First-principles data

* monoclinic hafnium(IV) oxide [#14], complex of substitutional tin on the hafnium site and substitutional fluorine on the oxygen site, charge +1, on the O site with 3 Hf at 2.04 to 2.14 Å, atom: F with 2 Hf at 2.13 to 2.16 Å, 1 Sn at 2.35 Å and 4 O at 2.50 to 2.72 Å, part of the defect: r2SCAN ΔSCF (remark: such values missed their lab check, which had only other elements) core-level F 1s binding-energy shift (relative to F on O's site at charge +1) -0.22 eV, initial-state part of the F 1s shift (relative to F on O's site at charge +1) -0.17 eV, final-state (screening) part of the F 1s shift (relative to F on O's site at charge +1) -0.05 eV
* clean Ir(111), F atom (bonded to C; one of 3 alike) of intact adsorbed CF3COOH, surface coverage 0.98 nm⁻²: PBEsol ΔSCF on r2SCAN+rVV10 geometries (remark: not checked against measurements) core-level F 1s binding-energy shift (relative to F bonded to C in gaseous CF3COOH, after adding the adsorbate-free surface's work function) -2.04 eV
* Ru(0001), with a quarter layer of O in hcp hollows (2×2), F atom (in CF; bonded to C) of reacted CF2 (split into CF (on Ru) and F (on Ru)), coverage 0.99 per nm²: r2SCAN ΔSCF on r2SCAN+rVV10 geometries (remark: not checked against measurements; other products may be lower) core-level F 1s binding-energy shift (relative to F bonded to C in gaseous CF2, after adding the adsorbate-free surface's work function) -4.54 eV, initial-state part of the F 1s shift (relative to F bonded to C in gaseous CF2, after adding the adsorbate-free surface's work function) -0.66 eV, final-state (screening) part of the F 1s shift (relative to F bonded to C in gaseous CF2, after adding the adsorbate-free surface's work function) -3.88 eV
* bare TiN(100), F atom (bonded to Si, and to Ti of the surface; one of 4 alike) of intact adsorbed SiF4, coverage 0.86 per nm²: r2SCAN ΔSCF on r2SCAN+rVV10 geometries (remark: not checked against measurements) core-level F 1s binding-energy shift (relative to F bonded to Si in gaseous SiF4, after adding the adsorbate-free surface's work function) -4.69 eV, initial-state part of the F 1s shift (relative to F bonded to Si in gaseous SiF4, after adding the adsorbate-free surface's work function) -1.69 eV, final-state (screening) part of the F 1s shift (relative to F bonded to Si in gaseous SiF4, after adding the adsorbate-free surface's work function) -3.00 eV
* Si (elemental silicon), complex of oxygen at an interstitial site and fluorine at an interstitial site, charge -1, atom: F with 1 Si at 1.84 Å and 1 O at 2.38 Å, part of the defect: HSE06 ΔSCF on r2SCAN geometries (remark: such values missed their lab check, which had only other elements; one k-point can split like atoms by about 0.3 eV) core-level F 1s binding-energy shift (relative to interstitial F at charge +1) -4.44 eV
* β-Si₃N₄(0001) (6.0 NH₂/nm², 6.0 NH/nm²), F atom (in C5HF6O2, which has no bond to the surface; bonded to C; one of 6 alike) of reacted hexafluoroacetylacetone (enol) (split into C5HF6O2 (with no bond to the surface) and H (on N)), surface coverage 0.67 nm⁻²: PBEsol ΔSCF on r2SCAN+rVV10 geometries (remark: not checked against measurements; other products may be lower) core-level F 1s binding-energy shift (relative to F bonded to C in gaseous Hhfac, 1.35 Å from its heavy neighbour) -2.39 eV
* bare NiAl(110), F atom (bonded to 2 Al of the surface) of reacted ClF3 (split into Cl (on Al and Ni) and 3 × F (on Al)), coverage 1.08 per nm²: PBEsol ΔSCF on r2SCAN+rVV10 geometries (remark: not checked against measurements; other products may be lower) core-level F 1s binding-energy shift (relative to F bonded to Cl in gaseous ClF3, the mean over its unlike such atoms, after adding the adsorbate-free surface's work function) -3.02 eV
* clean Rh(111), F atom (bonded to 3 Rh of the surface) of the adsorbed product of the step MoF6 → MoF5* + F*, surface coverage 1.01 nm⁻²: r2SCAN ΔSCF on r2SCAN+rVV10 geometries (remark: not checked against measurements; the product may have lower forms) core-level F 1s binding-energy shift (relative to F bonded to Mo in gaseous MoF6, after adding the adsorbate-free surface's work function) -5.34 eV, initial-state part of the F 1s shift (relative to F bonded to Mo in gaseous MoF6, after adding the adsorbate-free surface's work function) -1.89 eV, final-state (screening) part of the F 1s shift (relative to F bonded to Mo in gaseous MoF6, after adding the adsorbate-free surface's work function) -3.45 eV
* bare cubic TaN(100), distorted, F atom (bonded to Ta of the surface; F-surface Ta 1.88 Å) of reacted NF3 (split into N (on Ta) and 3 × F (on Ta)), coverage 0.65 per nm²: r2SCAN ΔSCF on r2SCAN+rVV10 geometries (remark: not checked against measurements; the thin slab distorts; the surface is metastable, as it has a lower form; the slab is probably too thin, so it may be 0.4 eV off; other products may be lower) core-level F 1s binding-energy shift (relative to F bonded to N in gaseous NF3, after adding the adsorbate-free surface's work function) -6.15 eV, initial-state part of the F 1s shift (relative to F bonded to N in gaseous NF3, after adding the adsorbate-free surface's work function) -3.17 eV, final-state (screening) part of the F 1s shift (relative to F bonded to N in gaseous NF3, after adding the adsorbate-free surface's work function) -2.98 eV
* alpha-quartz SiO2 [P3221], F on O's site next to Hf on Si's site, charge -1, atom: F with 1 Hf at 1.97 Å and 1 O at 2.54 Å, part of the defect: PBEsol ΔSCF on r2SCAN geometries (remark: such values missed their lab check, which had only other elements) core-level F 1s binding-energy shift (relative to F on O's site at charge +1) -7.21 eV
* pristine NiSi(010) in the Pnma setting with b as the smallest lattice parameter, F atom (bonded to Si of the surface; one of 2 alike) of reacted XeF2 (split into Xe (on Ni) and 2 × F (on Si)), surface coverage 0.89 nm⁻²: r2SCAN ΔSCF on r2SCAN+rVV10 geometries (remark: not checked against measurements; the thin slab distorts; the surface is metastable, as it has a lower form; other products may be lower) core-level F 1s binding-energy shift (relative to F bonded to Xe in gaseous XeF2, after adding the adsorbate-free surface's work function) -1.57 eV, initial-state part of the F 1s shift (relative to F bonded to Xe in gaseous XeF2, after adding the adsorbate-free surface's work function) 0.23 eV, final-state (screening) part of the F 1s shift (relative to F bonded to Xe in gaseous XeF2, after adding the adsorbate-free surface's work function) -1.80 eV
* bare (1̄11) surface of monoclinic ZrO₂, F atom (bonded to Zr of the surface) of reacted WF6 (split into F5W (on O and Zr) and F (on Zr)), surface coverage 0.75 nm⁻²: PBEsol ΔSCF on r2SCAN+rVV10 geometries (remark: not checked against measurements; other products may be lower) core-level F 1s binding-energy shift (relative to F bonded to W in gaseous WF6) -4.73 eV
* hydroxylated α-Al₂O₃(0001) surface with 15.3 bridging OH groups per nm², F atom (bonded to P; accepting 2 H bonds from O; one of 4 alike) of intact adsorbed PF5, surface coverage 0.73 nm⁻²: PBEsol ΔSCF on r2SCAN+rVV10 geometries (remark: not checked against measurements; at best metastable, as a reacted form is lower; a bond of the surface opens) core-level F 1s binding-energy shift (relative to F bonded to P in gaseous PF5, 1.54 Å from its heavy neighbour) -4.34 eV
* AlN(101̄0) with one NH₂ adsorbed at each top-layer Al site and one H at each top-layer N site, F atom (no bond to the surface; accepting 3 H bonds from N) of reacted HF (split into F (with no bond to the surface) and H (on N)), surface coverage 1.08 nm⁻²: r2SCAN ΔSCF on r2SCAN+rVV10 geometries (remark: not checked against measurements; other products may be lower) core-level F 1s binding-energy shift (relative to F bonded to H in gaseous HF) -7.49 eV, initial-state part of the F 1s shift (relative to F bonded to H in gaseous HF) -3.86 eV, final-state (screening) part of the F 1s shift (relative to F bonded to H in gaseous HF) -3.63 eV
* cubic calcium difluoride, complex of hydrogen at an interstitial site and substitutional oxygen on the fluorine site, charge 0, atom: F with 4 Ca at 2.33 to 2.43 Å and 1 O at 2.69 Å, 2.3 Å from the defect: r2SCAN ΔSCF (remark: such values missed their lab check, which had only other elements) core-level F 1s binding-energy shift (relative to the perfect crystal) -0.18 eV, initial-state part of the F 1s shift (relative to the perfect crystal) -0.11 eV, final-state (screening) part of the F 1s shift (relative to the perfect crystal) -0.07 eV
* Mo(110) surface with a 1/2 ML (2×1) oxygen overlayer in threefold sites, F atom (bonded to W; one of 4 alike) of intact adsorbed WF6, surface coverage 0.89 nm⁻²: r2SCAN ΔSCF on r2SCAN+rVV10 geometries (remark: not checked against measurements) core-level F 1s binding-energy shift (relative to F bonded to W in gaseous WF6, after adding the adsorbate-free surface's work function) -3.98 eV, initial-state part of the F 1s shift (relative to F bonded to W in gaseous WF6, after adding the adsorbate-free surface's work function) -1.26 eV, final-state (screening) part of the F 1s shift (relative to F bonded to W in gaseous WF6, after adding the adsorbate-free surface's work function) -2.72 eV
* clean Si-Co-Si trilayer-terminated CoSi₂(111), F atom (bonded to Si of the surface) of reacted SiF4 (split into F3Si (on Co) and F (on Si)), surface coverage 0.91 nm⁻²: RPBE ΔSCF on r2SCAN+rVV10 geometries (remark: not checked against measurements; other products may be lower) core-level F 1s binding-energy shift (relative to F bonded to Si in gaseous SiF4, after adding the adsorbate-free surface's work function) -4.90 eV
* HfSiO4 [I41/amd], F on O's site next to a vacancy of O, charge +1, atom: F with 1 Si at 1.79 Å and 2 Hf at 2.25 to 2.46 Å, part of the defect: r2SCAN ΔSCF (remark: such values missed their lab check, which had only other elements) core-level F 1s binding-energy shift (relative to F on O's site at charge +1) -1.16 eV, initial-state part of the F 1s shift (relative to F on O's site at charge +1) -0.74 eV, final-state (screening) part of the F 1s shift (relative to F on O's site at charge +1) -0.42 eV
* clean Co(0001), F atom (in F4S; bonded to S; F-S 1.55 Å; one of 2 alike) of reacted SF6 (split into F4S (on Co) and 2 × F (on Co)), surface coverage 1.19 nm⁻²: RPBE ΔSCF on r2SCAN+rVV10 geometries (remark: not checked against measurements; other products may be lower; a charge-transfer final state, so the main line may lie higher) core-level F 1s binding-energy shift (relative to F bonded to S in gaseous SF6, after adding the adsorbate-free surface's work function) -2.66 eV
* clean Cu(111), F atom (bonded to 3 Cu of the surface; one of 2 alike) of reacted NF3 (split into FN (on Cu) and 2 × F (on Cu)), surface coverage 1.14 nm⁻²: r2SCAN ΔSCF on r2SCAN+rVV10 geometries (remark: not checked against measurements; other products may be lower) core-level F 1s binding-energy shift (relative to F bonded to N in gaseous NF3, after adding the adsorbate-free surface's work function) -6.96 eV, initial-state part of the F 1s shift (relative to F bonded to N in gaseous NF3, after adding the adsorbate-free surface's work function) -3.04 eV, final-state (screening) part of the F 1s shift (relative to F bonded to N in gaseous NF3, after adding the adsorbate-free surface's work function) -3.92 eV
* 4H-SiC [P63mc], P on Si's site next to interstitial F, 4H polytype, charge 0, on the Si site with 4 C at 1.88 to 1.89 Å, atom: F with 3 Si at 1.86 to 1.88 Å and 6 C at 2.24 to 2.29 Å, part of the defect: r2SCAN ΔSCF (remark: such values missed their lab check, which had only other elements) core-level F 1s binding-energy shift (relative to F on C's site at charge +1) -2.34 eV, initial-state part of the F 1s shift (relative to F on C's site at charge +1) -2.44 eV, final-state (screening) part of the F 1s shift (relative to F on C's site at charge +1) 0.10 eV
* am-InGaZnO₄ with a surface OH concentration of 6.9 per nm², F atom (bonded to B, and to Ga of the surface) of intact adsorbed BF3, surface coverage 0.86 nm⁻²: PBEsol ΔSCF on r2SCAN+rVV10 geometries (remark: not checked against measurements; one small patch, and a learned potential made the glass; the surface is metastable, as it has a lower form; partly dissociated, with a bond stretched by over 18%; a bond of the surface opens) core-level F 1s binding-energy shift (relative to F bonded to B in gaseous BF3) -3.88 eV
* clean MgO(100) surface, F atom (bonded to Mg of the surface) of reacted CF2 (split into CO (with O from the slab, on Mg) and 2 × F (on Mg)), surface coverage 0.71 nm⁻²: HSE06 ΔSCF on r2SCAN+rVV10 geometries (remark: not checked against measurements; other products may be lower) core-level F 1s binding-energy shift (relative to F bonded to C in gaseous CF2) -8.75 eV
* GaN (gallium mononitride), complex of substitutional magnesium on the gallium site and substitutional fluorine on the nitrogen site, charge +1, atom: F with 1 Mg at 2.05 Å and 3 Ga at 2.19 to 2.28 Å, part of the defect: PBEsol ΔSCF on r2SCAN geometries (remark: such values missed their lab check, which had only other elements) core-level F 1s binding-energy shift (relative to F on N's site at charge +2) -0.12 eV
* bare RuAl(110), F atom (bonded to C; one of 6 alike) of intact adsorbed hexafluoroacetylacetone (enol), coverage 1.00 per nm²: r2SCAN ΔSCF on r2SCAN+rVV10 geometries (remark: not checked against measurements) core-level F 1s binding-energy shift (relative to F bonded to C in gaseous Hhfac, 1.32 Å from its heavy neighbour, after adding the adsorbate-free surface's work function) -2.20 eV, initial-state part of the F 1s shift (relative to F bonded to C in gaseous Hhfac, 1.32 Å from its heavy neighbour, after adding the adsorbate-free surface's work function) -0.26 eV, final-state (screening) part of the F 1s shift (relative to F bonded to C in gaseous Hhfac, 1.32 Å from its heavy neighbour, after adding the adsorbate-free surface's work function) -1.94 eV